Simulation summary

Calculations on Ga2AlS4 [R-3m] with r2SCAN+rVV10 yield a magnetic moment per atom of 0.00 μ_B/atom.

Calculations on Ca2ZnAs2 (calcium zinc arsenide) [Cmc21] with r2SCAN+rVV10 yield a magnetic moment per atom of 0.00 μ_B/atom.

With r²SCAN, we obtain for Ba5Pt2Ga2O5 (barium platinum gallium oxide) [I4/mmm] a magnetic moment per atom of 0.00 μ_B/atom.

Calculations on Ba2BiCuO6 (barium bismuth copper oxide) [Fm-3m] with r2SCAN+U yield a magnetic moment per atom of 0.00 μ_B/atom.